ScZr2Al intermetallic (P4/mmm)
functional: DFT-PBEsol
density of states within about 0.2 eV of the Fermi level: 0.944 states/eV per atom
shear modulus (Hill average): 50.96 GPa
Young's modulus (Hill average): 129.2 GPa
elastic constant C11: 142.5 GPa
elastic constant C12: 74.39 GPa
elastic constant C13: 66.35 GPa

TiVTa2C4 (P2/m)
functional: r2SCAN+D3(BJ)+SOC
density of states within about 0.2 eV of the Fermi level: 0.395 states/eV per atom

HfCu5Al4 intermetallic (P4/mmm)
functional: DFT-HSE06
density of states within about 0.2 eV of the Fermi level: 0.296 states/eV per atom

TaMoCo4 intermetallic (F-43m), on the lattice of HfMoCo4
functional: DFT-HSE06
density of states within about 0.2 eV of the Fermi level: 0.458 states/eV per atom
spin polarisation near the Fermi level: 24.67 %
largest spin moment on one atom: 1.946 μB

scandium carbide (Sc3C2) (P-3m1), at 15 GPa
functional: MS1
density of states within about 0.2 eV of the Fermi level: 0.242 states/eV per atom

barium iridium oxide (Ba3IrO6) (C2/m)
functional: optB86b-vdW
remark: not the ground state
density of states within about 0.2 eV of the Fermi level: 0.324 states/eV per atom
spin polarisation near the Fermi level: 74.80 %
largest spin moment on one atom: 1.525 μB

scandium nitride (Sc2N) (I41/amd)
functional: DFT-r2SCAN
density of states within about 0.2 eV of the Fermi level: 0.936 states/eV per atom

barium cadmium copper arsenide (BaCdCuAs2) (I-4m2)
functional: r2SCAN+SOC
density of states within about 0.2 eV of the Fermi level: 0.432 states/eV per atom

CoRh2Pt intermetallic (I-4m2)
functional: DFT-r2SCAN
density of states within about 0.2 eV of the Fermi level: 1.039 states/eV per atom
mean Fermi velocity: 3.270 10⁵ m/s
spin polarisation near the Fermi level: -2.64 %
largest spin moment on one atom: 2.236 μB

calcium gold silicide (Ca2AuSi) (Fm-3m)
functional: r2SCAN+SOC
density of states within about 0.2 eV of the Fermi level: 0.464 states/eV per atom
mean Fermi velocity: 6.197 10⁵ m/s

CV2 (P-3m1), +2% uniaxial strain along [0001]
functional: DFT-r2SCAN
density of states within about 0.2 eV of the Fermi level: 0.395 states/eV per atom
mean Fermi velocity: 2.306 10⁵ m/s
energy relative to the unstrained cell: 5.677 meV/atom
uniaxial stress, positive in tension: 8.398 GPa

titanium gold nitride (Ti3AuN) (P63/mmc)
functional: DFT-r2SCAN
density of states within about 0.2 eV of the Fermi level: 0.800 states/eV per atom

HfNbMo3 intermetallic (R3m)
functional: rev-vdW-DF2
density of states within about 0.2 eV of the Fermi level: 0.656 states/eV per atom

VMo intermetallic (P4/nmm)
functional: WC
density of states within about 0.2 eV of the Fermi level: 0.736 states/eV per atom
mean Fermi velocity: 5.636 10⁵ m/s

MgAgInAl intermetallic (Cm)
functional: DFT (LDA)
density of states within about 0.2 eV of the Fermi level: 0.266 states/eV per atom
mean Fermi velocity: 10.26 10⁵ m/s

SrPd7 intermetallic (Fm-3m), on the lattice of CaPd7
functional: HSE12
density of states within about 0.2 eV of the Fermi level: 0.803 states/eV per atom

Ca3AuN (Pm-3m), +2.4% uniaxial strain along [001], other dimensions held
functional: MS-PBEl
density of states within about 0.2 eV of the Fermi level: 0.546 states/eV per atom
energy relative to the unstrained cell: 4.021 meV/atom
uniaxial stress, positive in tension: 2.332 GPa

L12 FePd3, +4.5% biaxial strain in the (110) plane, other dimensions held
functional: DFT-HSE06
density of states within about 0.2 eV of the Fermi level: 0.373 states/eV per atom
spin polarisation near the Fermi level: -36.56 %
largest spin moment on one atom: 3.903 μB
energy relative to the unstrained cell: 63.32 meV/atom
mean in-plane stress, positive in tension: 13.78 GPa
experimental value: unstrained FePd3 (Pm-3m): ordered moment = 3 μB (for Fe, atomically ordered, neutron diffraction)

Nb2Ta3 (C2/m), on the lattice of Nb2Mo3
functional: DFT-r2SCAN
density of states within about 0.2 eV of the Fermi level: 1.218 states/eV per atom

HfNi5 (Cmmm), +3% biaxial strain in the (100) plane
functional: HISS
density of states within about 0.2 eV of the Fermi level: 0.378 states/eV per atom
energy relative to the unstrained cell: 16.15 meV/atom
mean in-plane stress, positive in tension: 6.671 GPa

Sc3Au2Sn3 intermetallic (P-62m)
functional: MS2
density of states within about 0.2 eV of the Fermi level: 0.540 states/eV per atom

BGa4P4Sb (R3m)
functional: DFT-r2SCAN
density of states within about 0.2 eV of the Fermi level: 0.083 states/eV per atom

Pt2Se5TeTi (Cm), at 1.5 GPa
functional: rVV10
density of states within about 0.2 eV of the Fermi level: 0.225 states/eV per atom

titanium vanadium germanide (TiVGe) (Ima2)
functional: MS0
density of states within about 0.2 eV of the Fermi level: 0.754 states/eV per atom

La3Zn2Ge (Cmmm)
functional: PBEsol+D3(BJ)
density of states within about 0.2 eV of the Fermi level: 0.794 states/eV per atom

zirconium aluminum carbide (ZrAlC2) (P4/mmm)
functional: r2SCAN-L
density of states within about 0.2 eV of the Fermi level: 0.622 states/eV per atom
mean Fermi velocity: 4.437 10⁵ m/s

strontium manganese rhodium phosphide (SrMnRhP2) (I-4m2)
functional: DFT-HSE06
density of states within about 0.2 eV of the Fermi level: 0.326 states/eV per atom

vanadium carbide (V4C3) (Cmmm)
functional: DFT (LDA)
density of states within about 0.2 eV of the Fermi level: 0.605 states/eV per atom

YRhInAl4 intermetallic (P4/mmm)
functional: DFT-r2SCAN
density of states within about 0.2 eV of the Fermi level: 0.239 states/eV per atom

hafnium iridium silicide (HfIr2Si2) (I4/mmm)
functional: SCAN
density of states within about 0.2 eV of the Fermi level: 0.290 states/eV per atom

titanium palladium silicide (TiPd5Si4) (P4/mmm)
functional: DFT-PBEsol
density of states within about 0.2 eV of the Fermi level: 0.560 states/eV per atom
spin polarisation near the Fermi level: 3.32 %
largest spin moment on one atom: 0.560 μB

Sc2Ru2Al intermetallic (Immm), +1.6% biaxial strain in the (001) plane
functional: DFT-r2SCAN
density of states within about 0.2 eV of the Fermi level: 0.588 states/eV per atom
energy relative to the unstrained cell: 7.256 meV/atom
mean in-plane stress, positive in tension: 4.107 GPa